First-principles data

We ran r2SCAN+rVV10 on C$_{16}$H$_{12}$N$_{2}$O$_{5}$Pb (C2/c) and found that its mean atoms-in-molecules (AIM) basin volume for N is 13.8 Å³, its mean atoms-in-molecules (AIM) basin volume for H is 6.7 Å³, its mean atoms-in-molecules (AIM) basin volume for Pb is 22.7 Å³, its mean atoms-in-molecules (AIM) basin volume for C is 9.5 Å³ and its mean atoms-in-molecules (AIM) basin volume for O is 15.9 Å³.